First-principles data

compound  case  functional  remark  average O-Al bond length to the surface [angstrom]  mean Q_Bader of a molecule's largest adsorbed fragment [e]  change in the cell's dipole moment from the uninhibited surface (positive if its positive end points outward) [e Å]
a-Al₂O₃ slab with 7.2 surface OH per nm²  full inhibitor layer of acetic acid (bound by AcOH + OH* → C2H3O2* + H2O), inhibitor coverage 5.4 nm⁻² (molecules), 1.11 nm² cell  r2SCAN+rVV10  one patch of a glass that a learned potential made; the full layer is unfavourable at 200 °C and 100 Pa; the slab has a lower form  1.90  -0.87  0.51